DFT results

Crystal & System & Theory & Remark & ΔQ (+1/-1) [amu^½ Å] \\
\hline
Sc on Hf's site near the interface of monoclinic HfO2(001) on amorphous SiO2 & distance from interface 2 into m-HfO2: 1.1 Å, site bonded to 7 oxygen atoms & hybrid DFT (HSE06) & one site in one model; involves a charge at which the stack's own anions bond to each other; this method missed its lab check; includes rebonding & 9.7 \\